Simulation summary

r2SCAN ΔSCF on r2SCAN+rVV10 geometries run on bare hexagonal La2O3(0001), F atom (in C4F3; bonded to C; F-C 1.36 Å; one of 2 alike) of reacted hexafluorobutadiene (split into 3 × F (on La) and C4F3 (on La and O)), coverage 0.83 per nm² (remark: its lab check passed, but had no case like this; other products may be lower; a little less sure, as it converged slowly) finished: F 1s BE (vs. E_vac of the adsorbate-free surface, one-point calibration to experiment) = 691.43 eV
r²SCAN run on Ga2O3 with an amorphous structure, O atom (bonded to 3 Ga; to 2 Ga without the defect; 2.69 Å from the defect) at an O vacancy holding two H (charge 0; as two H on metals; the missing O was bonded to 3 Ga; nearest metals Ga at 1.7 Å, Ga at 2.1 Å, Ga at 2.9 Å, Ga at 3.2 Å and Ga at 3.5 Å) (remark: such values missed their lab check; a learned potential made the glass) finished: NQCC C_Q for ¹⁷O = 4.52 MHz, asymmetry parameter η of the electric field gradient tensor = 0.58
HSE06 on r2SCAN geometries run on GaAlAs2 (space group P-4m2) with 12.5% of the Ga atoms replaced by Cd (1.4×10²¹ cm⁻³), non-SOC calculation, ordered alloy host at its undoped r2SCAN lattice constants, periodic neutral impurity array (remark: this method missed its lab check) finished: doping-induced increase in optical bandgap = 0.372 eV, hole optical mass = 0.518 m0, intraband plasma frequency = 1.91 eV
transition-state theory on RPBE with r2SCAN+rVV10's prefactor run on single adatom of W at a step of type A (square microfacet) on Cu(111) (remark: the same calculation in r2SCAN+rVV10 missed its lab check on barriers; the adatom is metastable, as it's lower once it enters or rearranges the surface; only a scale, as the barrier is under 3 kT) finished: rate constant k(25 °C) per path for terrace hops = 6.8e+10 s⁻¹, rate constant k(100 °C) per path for terrace hops = 1.2e+11 s⁻¹, rate constant k(250 °C) per path for terrace hops = 2.3e+11 s⁻¹, rate constant k(400 °C) per path for terrace hops = 3.3e+11 s⁻¹
harmonic transition-state theory on r2SCAN+rVV10//rev-vdW-DF2 run on reaction SiH3Cl* → SiH2Cl* + H* on Si-terminated C54-TiSi2(111) precovered with 3.9 (Cp) per nm², 1.82 nm² surface supercell (remark: the same calculation in rev-vdW-DF2 missed its lab check on clean surfaces' barriers; the layer has a lower arrangement that the search missed; the barrier may be too high, as the path starts above the reactants' lowest state; the path may rise further; only an estimate, as no saddle converged) finished: log10 of the rate constant of the forward reaction in s⁻¹ at 200 °C = -0.8, log10 of the rate constant of the forward reaction in s⁻¹ at 300 °C = 1.2, log10 of the rate constant of the forward reaction in s⁻¹ at 400 °C = 2.7, log10 of the unblocked reaction probability per gas-surface encounter at 300 °C (no blocking by the layer) = -10.9
r²SCAN run on zinc-blende aluminum arsenide, interstitial manganese diffusion, path: the lowest for long-range travel, charge +2 (remark: not checked against measurements) finished: barrier height for migration = 0.91 eV, migration volume ΔVm = ∂Em/∂P = 3.8 Å^3, strain derivative of the migration barrier for biaxial strain in the (001) plane (tensile positive) = -19 meV/%, lower limit over orientations of the slope of hopping barrier versus tensile strain, uniaxial loading along [110] = -18 meV/%, maximum strain derivative of the migration barrier over orientations, uniaxial stress along [110] (tensile strain positive) = -1 meV/%
harmonic transition-state theory on rev-vdW-DF2 run on reaction AlH2(Cp)* → AlH(Cp)* + H* on Al-terminated D023-ZrAl3(110) (remark: this method missed its lab check on barriers) finished: log10 of the rate constant of the forward reaction in s⁻¹ at 200 °C = 10.0, log10 of the rate constant of the forward reaction in s⁻¹ at 300 °C = 10.7, log10 of the rate constant of the forward reaction in s⁻¹ at 400 °C = 11.2, 300 °C reverse rate constant per site at unit coverages, log10(k/s⁻¹) = 11.8, log10 of the reaction probability per gas-surface collision at 300 °C = 0.0
rev-vdW-DF2 with spin-orbit coupling run on AbA–BcB–AbA–CaC–BcB–CaC-stacked 6-layer WS2 slab, site letters run upward through the stack, cations lowercase and anions uppercase (remark: not checked against measurements) finished: proportion of the conduction-band-edge state localised in layer 5 from the bottom = 44 %, proportion of the conduction-band-edge state localised in layer 6 from the bottom = 14 %
r2SCAN+rVV10 run on clean wz-ZnO(10-10) surface, surface Zn atom (bonded to 3 O, and to Cl of the adsorbate; 0.1 Å above the adsorbate-free surface's top heavy atom; one of 3 alike) beside reacted MoO2Cl2 (split into ClMoO2 (on O and Zn) and Cl (on Zn)), adsorption density 0.75 nm⁻² (remark: other products may be lower) finished: shortest Zn–O bond = 1.95 Å, longest Zn–O bond = 2.01 Å, surface–adsorbate Zn–Cl bond length = 2.33 Å
PBE0-D3(BJ)//ωB97X-D3(BJ) run on product complex of the gas-phase protolysis Mo((CH3)3CN)2(N(CH3)2)2 + N2H4 → Mo((CH3)3CN)2(N(CH3)2)(NH2NH) + HN(CH3)2, multiplicity: singlet (remark: not checked against measurements) finished: relative enthalpy ΔH at 298 K (isolated reactants taken as zero) = -25.0 kJ/mol
rev-vdW-DF2 run on CO adsorbed on O-precovered Rh(111) with 11.9 O atoms per nm², 1.01 nm² surface supercell (remark: this method missed its lab check on clean surfaces) finished: chemisorption or physisorption energy (negative if bound) = -1.47 eV, change in E_ads with respect to the pristine surface (positive = less strongly bound) = 0.63 eV
ωB97M-V//ωB97X-D3(BJ) run on the gas-phase protolysis MoClF5 + HCl → MoCl2F4 + HF (remark: this method missed its lab check on transition metals' reaction enthalpies) finished: enthalpy change from reactants to products at 298 K = 34.2 kJ/mol, reaction free energy ΔG at 100 °C and 1 bar = 33.2 kJ/mol, reaction free energy ΔG at 200 °C and 1 bar = 32.9 kJ/mol, reaction free energy ΔG at 300 °C and 1 bar = 32.6 kJ/mol, reaction free energy ΔG at 400 °C and 1 bar = 32.4 kJ/mol
r2SCAN+rVV10 run on α-cristobalite SiO2(101) with 4.9 single silanols per nm², band of the twist of NH2 bonded to N and Ru (mixed with the bend of NH bonded to N and Ru; rock of NH2 bonded to N and Ru; one mode per cell) at the reacting site after the step O-Ru(EtCp)* + N2H4 → O-Ru(NHNH2)* + EtCpH (earlier: Ru(EtCp)(dmpd) binds at O-H and loses dmpd as Hdmpd; dmpd = 2,4-dimethylpentadienyl), 1.6 nm² cell (remark: the product may have lower forms) finished: contribution of the assigned motion to the band = 41 %
HSE06-D3//r2SCAN+rVV10 run on BF3 adsorbate on the clean (110) face of rutile-structured SnO2, coverage 0.78 per nm², reacted: split into BF2 (on O and Sn) and F (on Sn), 1 B-F bond opened (remark: not checked against measurements; depends on the slab's thickness; other products may be lower) finished: reactive chemisorption energy, gas-phase reference (negative = exothermic) = -2.09 eV
LDA run on perovskite SrZrO3:Si (1 Si_Zr per 8 f.u.), sp. gr. R-3, zero applied stress, pseudo-cubic basis with c ≥ b ≥ a (remark: not checked against measurements) finished: a = 4.004 Å, b = 4.004 Å, c lattice parameter = 4.004 Å, V_cell/Z = 64.17 Å^3, mean bridging-anion bond angle between neighbouring octahedra = 159.2 deg, largest absolute difference between a cell angle and 90° = 0.1 deg
LAK ΔSCF on r2SCAN geometries run on In-Ga-Zn oxide (amorphous, 2:3:1 metal atomic ratio), Ga atom (with a share of the trapped electrons; neighbours O at 1.88, 1.88 and 1.91 Å; nearest metal In at 2.58 Å; 3.11 Å from the defect) at an O vacancy holding one H (charge -1; as H on metal; the missing O was bonded to 3 In; nearest metals In at 1.8 Å, In at 2.3 Å, In at 2.5 Å, Zn at 2.9 Å and Ga at 3.0 Å) (remark: not checked against measurements; a learned potential made the glass; metals trap two of the electrons, and in HSE06 such forms are almost never as stable as charge +1; without the cell's charged background, about 0.2 eV higher per unit of positive charge) finished: ΔBE(Ga 2p) relative to the Ga mean in the defect-free film = -0.47 eV
HISS run on SiO2 layer on Si0.75Ge0.25(001) strained to match silicon in-plane, Si dangling bond (backed by two Si and one Ge, a centre of the Pb family) with added O near the interface, z = 0.9 Å into Si0.75Ge0.25, with z = 0 at interface 1 (remark: one site in one model; the site was built around H, so may be tight; a lower structure may be missing; the passivant also bonds to other atoms; includes a wider rearrangement of the stack; its rebonding leaves an atom further out short of a bond; not checked against measurements) finished: ΔE_rxn for passivation at EF = (EC + EV)/2 of Si0.75Ge0.25 (molecular O2 reservoir, negative = exothermic) = -5.02 eV, passivation reaction energy (negative if exothermic) from H2O, releasing H2 (Fermi level at mid-gap of Si0.75Ge0.25) = -2.26 eV
PBEsol (partly with r2SCAN force constants) + T-matrix and Boltzmann transport run on indium gallium zinc oxide (ZnInGaO4) (No. 160), substitutional cerium impurity at the indium site (Ce_In), ordered structure, charge state +1, phonon-carrier scattering neglected, defect concentration 1×10²⁰ cm⁻³, directionally averaged (remark: the same calculation in r2SCAN missed its lab check on dopants that give free carriers; the real, disordered material conducts heat much less well) finished: lattice thermal conductivity at 300 K with defect scattering from the mass difference only = 22.5 W m-1 K-1
r2SCAN with semicore states run on amorphous In-Ga oxide (In:Ga = 2:1), In atom (bonded to 5 O at 2.02 to 2.28 Å), defect-free, quenched sample 6 (remark: such values missed their lab check, which had only other elements; a learned potential made the glass) finished: C_Q (e²qQ/h) of ¹¹⁵In = -107 MHz
optB88-vdW on rev-vdW-DF2 geometries run on hydroxyl-terminated α-Al2O3(0001) (bridging OH, 15.3 nm⁻²), ordered monolayer of the silanetriol C11H27NO3Si (O-H* + R-Si(OH)3 → O-Si(OH)2R* + H2O, R = 11-aminoundecyl), molecules packed at 5.11 per nm², 1 to a cell (remark: this kind of calculation missed its lab check; such changes were mostly too negative; the silanes aren't cross-linked) finished: change in work function after coating, taken as the vacuum-level step with band bending neglected = 0.75 eV
LAK on r2SCAN geometries run on amorphous In-Ga-Zn oxide (In:Ga:Zn = 1:2:1), O atom (neighbours Ga at 1.81 Å (which has 5 O), Zn at 1.93 Å (4 O), In at 2.15 Å (5 O); 2.72 Å from the defect) at an O vacancy holding two H (charge 0; as two H on metals; the missing O was bonded to 2 In, 1 Ga and 1 Zn; nearest metals Zn at 2.1 Å, In at 2.2 Å, Ga at 2.3 Å, In at 2.4 Å and In at 3.3 Å) (remark: such values missed their lab check; a learned potential made the glass) finished: NQCC C_Q for ¹⁷O = -2.24 MHz, asymmetry parameter η of the electric field gradient tensor = 0.78
harmonic transition-state theory on RPBE//rev-vdW-DF2 run on reaction Mo(N(CH3)2)2* → Mo(CH3NCH2)(N(CH3)2)* + H* on Mo/Si-terminated tetragonal MoSi2(110) (remark: the barrier may be too low, as DFT didn't follow the whole path) finished: log10 of the rate constant of the forward reaction in s⁻¹ at 200 °C = 5.9, log10 of the rate constant of the forward reaction in s⁻¹ at 300 °C = 7.1, log10 of the rate constant of the forward reaction in s⁻¹ at 400 °C = 7.9, 300 °C reverse rate constant per site at unit coverages, log10(k/s⁻¹) = 7.2
r²SCAN run on H interstitial near where HfO2 meets the (0001) face of GaN, HfO2/GaN(000-1) (N face) interface 2, 2.4 Å into the GaN, 1 N bonded at q = +1, 3 Ga bonded at q = -1 (remark: one site in one model; shallow levels aren't counted; its depth differs with its charge) finished: stable charge from the valence band maximum to the conduction band minimum of GaN = 1 e
RPBE//rev-vdW-DF2 run on the reaction Al(CH3)2Cl* → Al(CH3)2* + Cl* on Al/Ni-terminated NiAl(110) precovered with 3.2 PF3 per nm², 0.94 nm² cell (remark: it may split as it lands; no saddle was found on the path; the reactant is unbound in this method, so this means little) finished: maximum energy along the proposed reaction path, relative to the adsorbed reactant = 0.22 eV
HSE run on tetragonal strontium titanate, substitutional palladium impurity at the titanium site (Pd_Ti), μ_tot(q = -1) = 1 μB, μ_tot(q = -2) = 2 μB (remark: depends on the cell's size; may include a distortion of the host itself) finished: E(-1/-2) - E_VBM = 2.26 eV, E_CBM - E(-1/-2) = 1.10 eV
ωB97X-D3(BJ) run on homogeneous gas reaction Ta(CH3O)5 + H → Ta(CH3O)4(HCHO) + H2 (abstraction by H) finished: ΔS‡(298 K, 1 bar) relative to separated reactants on the doublet surface = -100.8 J/(mol K), zero-point energy correction to the activation enthalpy from separated reactants (doublet pathway) = -6.1 kJ/mol
PBEsol ΔSCF on r2SCAN geometries run on cubic Y2O3 (Ia-3), Sc on Y's site, charge 0, on the Y site with 6 O at 2.28 Å, atom: Y with 6 O at 2.24 to 2.34 Å, 4.0 Å from the defect (remark: such values missed their lab check, which had only other elements) finished: yttrium 3d core-electron binding energy minus its value at the same site in the defect-free lattice = 0.01 eV, Y 3d core-level binding energy shift relative to the average over Y sites in the perfect crystal = -0.01 eV
ωB97M-V//r2SCAN+rVV10 run on bulk solid CuCl (F-43m), etch reaction CuCl(s) + CH3SH(g) → Cu(SCH3)(g) + HCl(g) (remark: only r2SCAN+rVV10 has a lab check's verdict) finished: net reaction energy per atom removed = 2.82 eV
HSE run on α-quartz GeO2 (P3121), Y on Ge's site, net spin 2 μB at charge +1 and 1 μB at charge 0 (remark: it has rearranged away from the named sites; the same atoms are lower as another defect; the spin is unsure; such values missed their lab check) finished: Franck–Condon relaxation energy in charge state +1 after a vertical transition from charge state 0 = 1.03 eV, Franck–Condon relaxation energy in charge state 0 after a vertical transition from charge state +1 = 1.81 eV
ωB97X-D3(BJ) run on TS of the protolysis Ti(OH)2Cl2(g) + H2O(g) → Ti(OH)3Cl(g) + HCl(g), singlet PES finished: d(Ti–Cl) of the breaking bond = 2.98 Å, MBO of the breaking Ti–Cl bond = 0.32, d(H–O) of the breaking bond = 1.24 Å, MBO of the breaking H–O bond = 0.38, incipient Ti–O bond distance = 1.93 Å, Mayer bond order of the forming Ti-O bond = 0.70
PBEsol ΔSCF on r2SCAN+rVV10 geometries run on bare InAs(110), surface In atom (bonded to H and 3 As; 0.1 Å below the adsorbate-free surface's top heavy atom) beside the adsorbed product of the step H2 → H* + H* (H2 dissociates at a bond to H), coverage 0.64 per nm² (remark: its lab check passed, but had no case like this; the product may have lower forms) finished: In 3d5/2 core-level shift with respect to the substrate line = -0.12 eV
r2SCAN+rVV10//rev-vdW-DF2 run on reaction SiH* → H* + Si* on Si-terminated Mo3Si(110) precovered with 4.4 Cl per nm², 1.35 nm² surface supercell (remark: not checked against measurements) finished: reaction energy at infinite separation of the adsorbed species = 0.31 eV